| compound | method | remark | thermochemical threshold energy at 0 K [eV] |
|---|---|---|---|
| gas-phase dissociative electron attachment e⁻ + GaMe2(iBu) → GaMe(iBu)⁻ + CH3 | B2GP-PLYP-D3(BJ)//ωB97X-D3(BJ) | not checked against measurements | 2.15 |
| dissociative electron attachment to gas-phase WO(OH) yielding W(OH)⁻ + O | PBE0-D3(BJ)//ωB97X-D3(BJ) | not checked against measurements | 6.79 |
| gas-phase dissociative electron attachment e⁻ + TeMe(NCO) → TeMe + NCO⁻ | PBE0-D3(BJ)//ωB97X-D3(BJ) | not checked against measurements | -0.84 |
| gas-phase dissociative ionization e⁻ + AlPhCl2 → AlCl2⁺ + Ph + 2 e⁻ | ωB97M-V//ωB97X-D3(BJ) | not checked against measurements | 11.85 |